{"compound": "(CH3)3CNH2* → CH3C(CH2)(CH3)NH2* + H* on Ru(0001) precovered with 2.9 CH2CHCH2/nm²", "system": "supercell area of 1.02 nm²", "method": "optB88-vdW//rev-vdW-DF2", "remark": "the same calculation in rev-vdW-DF2 missed its lab check on clean surfaces' barriers; any barrier to entering the layer is left out", "energy of the activated complex relative to the reactant in the gas phase [eV]": -0.20}
{"compound": "H interstitial in 4:1:1 (In:Ga:Sn) amorphous In-Ga-Sn oxide", "system": "in charge state -1, bonded as H–O(In)2 with O–In distances 2.12, 2.16 Å, next O 2.42 Å from H", "method": "r2SCAN", "remark": "a learned potential made the glass; this method's wavenumbers just missed their lab check", "O-H stretching frequency in the harmonic approximation [cm⁻¹]": 3740, "oxygen–hydrogen bond length [Å]": 0.966, "Bader charge of H [e]": 0.57}
{"compound": "GaN (P63mc) with Hf on 2.78% of the Ga sites (1.2×10²¹ cm⁻³)", "system": "periodic array of neutral dopants, at the undoped r2SCAN lattice, no spin-orbit coupling", "method": "HSE06 on r2SCAN geometries", "remark": "this method missed its lab check", "theoretical Δ(E_C − E_V) of the pristine host with the same density n of jellium-compensated electrons [eV]": -0.132, "shift of the absorption edge to higher energy in the dopant-free host with the same number of extra electrons in jellium [eV]": 1.437, "optical mass m_opt with the donors replaced by host atoms and jellium at the same free-electron count [m0]": 0.436, "unscreened ħω_p (undoped host, same electron count, jellium background) [eV]": 1.96}
{"compound": "RuSi", "space_group": "#221", "system": "Br interstitial (Br_i), ground-state site, Br source gas: Br2", "method": "r2SCAN+rVV10 on rescaled r2SCAN geometries", "remark": "not checked against measurements; the small cell strains the interstitial, raising its energy", "E_sol (no ZPE) [eV]": 10.83, "ZPE-corrected solution energy (ZPE from r2SCAN) [eV]": 10.87}
{"compound": "HfB2", "space_group": "#191", "system": "Fe dopant on a B site (Fe_B)", "method": "PBEsol on r2SCAN geometries", "atomic magnetic moment of iron [μB]": 0.15}
{"compound": "aqueous [TaO(C2O4)(OH)3]²⁻", "system": "distorted octahedral, singlet, ligand bound by 2 carboxyl O; ligand, in any protonation state: oxalate", "method": "B3LYP-D4/C-PCM with no outer waters", "min. Ta–O bond length (ligand carboxyl O) [Å]": 2.177, "maximum bond length d(Ta–O) to the ligand's carboxyl oxygen [Å]": 2.301, "d(Ta–O_oxo) [Å]": 1.788, "shortest Ta–OH bond length [Å]": 1.992, "greatest tantalum–oxygen distance to coordinated OH⁻ [Å]": 1.999}
{"compound": "H at an interstitial site in amorphous In-Sn oxide (In:Sn = 5:1 at. ratio)", "system": "E_F = E_CBM, μ = ½E(H2)", "method": "HSE06 (relaxed in HSE06)", "remark": "a learned potential made the glass; the activation energy is too high, to judge by measurements on In-Ga-Zn oxides", "σ over samples of min E_f + E_m (long-range), charge +1 [eV]": 0.07}
{"compound": "the reaction Ru(acac)2(CO)* → Ru(acac)2* + CO* on Al/Ru-terminated RuAl(110)", "system": "acac: acetylacetonate", "method": "rev-vdW-DF2", "remark": "this method missed its lab check; the barrier may be too low, as DFT didn't follow the whole path", "intrinsic activation energy of the surface step, from the adsorbed reactant [eV]": 0.84}
{"compound": "4H-SiC", "system": "Be–B complex (Be_Si–B_C), minimum-energy configuration at every charge state", "method": "HSE06", "remark": "the pair may not be bound; a charge isn't stable at this strain; not checked against measurements", "CTL (-2/-3) referenced to the valence band edge, -2% in-plane biaxial strain on (001) [eV]": 3.071}
{"compound": "edge-site Si(OH)2-Si bond of a Si10 cluster model of H-terminated Si(100), oxidized in water by a H2O2 + HCl mixture", "system": "nonconcerted oxidation, 3 additional explicit H₂O, 1 M preformed etchant complex", "method": "ωB97M-V/SMD//B3LYP-D4", "remark": "this method missed its lab check", "free energy of the pre-reaction complex with respect to the isolated reactants at 25 °C [kJ/mol]": 10.2, "Gibbs energy of activation for TS1 measured from the separated reactants (Si-O formation and H transfer, 25 °C) [kJ/mol]": 57.1, "relative Gibbs energy of intermediate 1 (adduct, 25 °C, separated reactants = 0) [kJ/mol]": 45.4, "free energy of intermediate 2 (an adduct) with respect to the isolated reactants at 25 °C [kJ/mol]": 56.7, "G_rel(TS3) referenced to separated reactants, Si-O bond making, Si-Si and O-O bond breaking plus H transfer, 25 °C [kJ/mol]": 98.9, "relative Gibbs energy of the post-reaction complex (25 °C, separated reactants as zero) [kJ/mol]": -511.3}
{"compound": "gaseous AsH2(NMe2)", "system": "name: (dimethylamino)arsine", "method": "binary-encounter-Bethe (BEB) theory on G0W0 levels//ωB97X-D3(BJ)", "remark": "not checked against measurements", "total EI cross section (70 eV) [Å²]": 13.4, "total EI cross section (100 eV) [Å²]": 12.8, "total EI cross section (200 eV) [Å²]": 9.88, "total EI cross section (500 eV) [Å²]": 5.67, "total EI cross section (1000 eV) [Å²]": 3.41}
{"compound": "Na_1 on Fe(100)", "method": "RPBE", "remark": "the same calculation in r2SCAN+rVV10 missed its lab check on barriers", "surface migration energy by the hopping mechanism, easiest direction [eV]": 0.070}
{"compound": "the reaction Ni(CH2CHCH2)(Cp)* → Ni(CH2CCH2)(Cp)* + H* on Ni-terminated δ-Ni2Si(100) (axes b < a < c)", "method": "harmonic transition-state theory on optB88-vdW//rev-vdW-DF2", "remark": "the same calculation in rev-vdW-DF2 missed its lab check on barriers; an adsorbate's ring lies on the surface, and has nearly left its metal; the barrier may be too low, as DFT didn't follow the whole path; DFT didn't follow the whole path", "log10 k_fwd (s⁻¹) at 200 °C": -2.6, "log10 k_fwd (s⁻¹) at 300 °C": 0.2, "log10 k_fwd (s⁻¹) at 400 °C": 2.2, "log10 k_b (s⁻¹ per site, unit coverages) at 300 °C": 2.8}
{"compound": "hexagonal La2O3", "space_group": "#164", "system": "Co dopant on a La site (Co_La), charge +3, spin 5/2, about Cs symmetry, nucleus: La with 6 O at 2.33 to 2.63 Å, 3.56 Å from the atom with the most spin", "method": "DD-PBE0 on HSE06 geometries", "remark": "hardly checked against measurements for such a metal; a lower, rearranged state exists; the isotropic part lacks core polarization", "¹³⁹La isotropic hyperfine coupling constant [MHz]": 2.63, "anisotropic HF constant b of ¹³⁹La (defined by A∥ = a + 2b) [MHz]": 1.43}
{"compound": "hydroxylated monoclinic HfO2(-111), with 2.3 terminal OH and 2.3 bridging OH per nm²", "system": "band of the antisymmetric C-H stretch of CH3 bonded to C (3 modes per cell) at the reacting site after the step O-H* + AlEt3 → O-AlEt2* + C2H6, 1.3 nm² cell", "method": "r2SCAN+rVV10", "remark": "such values missed their lab check in r2SCAN+rVV10; the product may have lower forms", "lowest harmonic normal-mode frequency within the band [cm⁻¹]": 3033, "highest harmonic frequency in the band [cm⁻¹]": 3073, "harmonic vibrational frequency for an electric field normal to the surface [cm⁻¹]": 3036, "harmonic wavenumber for an electric field parallel to the surface [cm⁻¹]": 3049}
{"compound": "a-InZnO (In:Zn = 1:2)", "system": "O atom (neighbours Zn at 2.04 Å (which has 4 O), Zn at 2.09 Å (4 O), In at 2.11 Å (5 O), In at 2.15 Å (6 O)), no defects, quench #3, broadening = 1 eV, energy calibrated to expt. ZnO peak", "method": "LAK with a full core hole on r2SCAN geometries", "remark": "such values missed their lab check; a learned potential made the glass", "O K-edge onset energy (σ = 0.25 Mb) [eV]": 531.64, "normalized first moment of the O K-edge XAS spectrum over 528–548 eV [eV]": 538.42, "O K-edge XAS peak position (1st of 3 peaks) [eV]": 534.5, "position of the 2nd of 3 oxygen K-edge absorption peaks [eV]": 538.5, "position of the 3rd of 3 oxygen K-edge X-ray absorption peaks [eV]": 541.4}
{"compound": "gas-phase reaction Rh(Me-amd)(CO)2 → Rh(Me-amd)(CO) + CO", "system": "Me-amd: N,N'-dimethylacetamidinate", "method": "a collision-limit estimate on ωB97M(2)//PBE0-D3(BJ) with Lindemann falloff", "remark": "not checked against measurements", "log k upper limit (base 10, k in s⁻¹) at 300 °C and 100 Pa N2": -1.8}
{"compound": "reaction Mo(CH2CHCH2)Cp(CO)2* → Mo(CH2CHCH)Cp(CO)2* + H* on Mo(110) precovered with 9.1 NH per nm²", "system": "supercell area of 1.75 nm²", "method": "optB88-vdW//rev-vdW-DF2", "remark": "the same calculation in rev-vdW-DF2 missed its lab check on clean surfaces' barriers; the layer has a lower arrangement that the search missed; the layer rearranges into a higher form than its reference, and a lower one may exist; it binds differently on the clean surface", "transition-state destabilisation relative to the clean surface, both energies referenced to the gas (positive = less stable) [eV]": 2.52}
{"compound": "freestanding anatase (I41/amd) TiO2 (101) slab with 6 cation layers", "system": "2×1 cell, bare, 2 Y on Ti sites and 1 O vacancy per 39 Å² cell, dopants in the middle layers", "method": "r2SCAN+rVV10", "remark": "not checked against measurements; the k-mesh can miss a band edge", "ionization energy of the surface with the higher vacuum level [eV]": 7.69, "lower of the two faces' vacuum levels minus the valence band edge energy [eV]": 7.51, "electron affinity of the surface with the higher vacuum level [eV]": 4.87, "electron affinity (EA) on the lower-vacuum-level side [eV]": 4.69, "theoretical E_g (counting any surface states) [eV]": 2.8}
{"compound": "H2 adsorbed on Rh(211) precovered with 2.2 (MeCp) per nm²", "system": "1.78 nm² cell", "method": "RPBE//rev-vdW-DF2", "remark": "the same calculation in rev-vdW-DF2 missed its lab check on clean surfaces; an adsorbed state may be short-lived; it may split as it lands; the clean surface's cell may differ in width", "coverage-induced change in adsorption energy from the clean surface (positive if weaker) [eV]": 0.27}
{"compound": "hydroxylated (-111) face of monoclinic-phase ZrO2 bearing 4.5 bridging OH groups per square nanometer", "system": "surface Zr atom (bonded to 6 O, and to C of the adsorbate; 1.2 Å below the adsorbate-free surface's top heavy atom) beside intact adsorbed 1,3-dimethylimidazol-2-ylidene, at a coverage of 0.75/nm²", "method": "HSE06 ΔSCF on r2SCAN+rVV10 geometries", "remark": "its lab check passed, but had no case like this; a bond of the surface opens; less sure for a transition metal in a compound", "Zr 3d5/2 core-level shift with respect to the substrate line [eV]": 0.13}
{"compound": "Cl on O's site in amorphous InGaZnO4 of low density (4.75 g/cm³)", "system": "mean over sites", "method": "HSE06", "remark": "a learned potential made the glass; not checked against measurements; some of its traps are shallow in r2SCAN, and may ionise in a larger cell", "transition level ε(1−/1+) measured down from the CBM [eV]": -0.05}
{"compound": "antiferrodistortive SrTiO3", "system": "Hg dopant on a Ti site (Hg_Ti), net spin moment: 0 μB for charge +2, 1 μB for charge +1", "method": "r2SCAN", "remark": "one charge is never the lowest (negative U); depends on the cell's size; may include a distortion of the host itself; this method missed its lab check", "transition level ε(1+/2+) measured from the VBM [eV]": 0.63, "transition level ε(1+/2+) measured down from the CBM [eV]": 1.67}
{"compound": "interfacial P at coincident Mo(110)/w-AlN(000-1) (N-terminated)", "system": "one solute per 0.84 nm² of interface, lattice-matched at 6:5 surface cells with a 19.5° twist, mismatch strain of 1.4% and -0.6% taken up by AlN", "method": "RPBE", "remark": "not checked against measurements; an idealized interface, with no sites tried inside the AlN", "segregation energy at the most stable site, relative to a substitutional site in bulk Mo (negative = favorable segregation) [eV]": -1.53}